Calculated properties

| formula | symmetry | system | theory | remark | result |
|---|---|---|---|---|---|
| GaAs | F-43m | Y on Ga's site at the intrinsic stacking fault on (111), charge 0, relative to its site in the bulk | HSE06 on r2SCAN geometries (VASP) | not checked against measurements | site energy (0.4 Å from the fault's middle towards the cation face, in hexagonal stacking) -0.180 eV; site energy (2.9 Å from the fault's middle towards the anion face, in hexagonal stacking) -0.074 eV |
| carborundum | P6₃mc | substitutional Sb on the Si site at the (4,4) quadruple Shockley stacking fault on the (0001) plane, 4H crystal, Zhdanov numbers ordered toward the Si face, Q = +1, vs. the same defect on a hexagonal bulk site on the energetically favored side of the polar fault | PBEsol on rescaled r2SCAN geometries (VASP) | not checked against measurements; uncertain by about 0.01 eV from the potential step across the fault | site energy (0.9 Å from the fault's middle towards the anion face, in hexagonal stacking) 0.129 eV; site energy (1.6 Å from the fault's middle towards the cation face, in cubic stacking) 0.148 eV; site energy (3.5 Å from the fault's middle towards the anion face, in cubic stacking) 0.117 eV |
| aluminium | Fm-3m | In_Al at the (111) CTB, bulk site taken as the zero of energy | RPBE on rescaled r2SCAN geometries (VASP) | not checked against measurements | site energy (0.0 Å from the fault's middle, in hexagonal stacking) -0.053 eV; site energy (2.3 Å from the fault's middle, in cubic stacking) -0.009 eV |
| elemental silicon | Fd-3m | interstitial Ag atom at a coherent twin interface on the (111) plane, defect charge +1, most favorable bulk site taken as zero | r2SCAN (VASP) | not checked against measurements | site energy (0.0 Å from the fault's middle, beside 6 Si) -0.217 eV; site energy (2.8 Å from the fault's middle, beside 4 Si) -0.018 eV; site energy (3.5 Å from the fault's middle, beside 4 Si) -0.018 eV |